First-principles data

Formula; Space group; System; Theory; Result
NbAg3Se2S2; No. 35; V_Se defect, at the chemical potential limit most favorable to the defect; r²SCAN+rVV10 with HSE06 band edges; "defect formation energy at the valence band maximum (q = +1) 2.68 eV; defect formation energy at the valence band maximum (q = 0) 2.39 eV; defect formation energy at the valence band maximum (q = -1) 4.47 eV; defect formation energy at the valence band maximum (q = -2) 7.15 eV"
La3CuSiS7; P63; Pr on La's site, in the growth that favours it most; r²SCAN with HSE06 band edges; defect formation energy at the valence band maximum (q = 0) 0.00 eV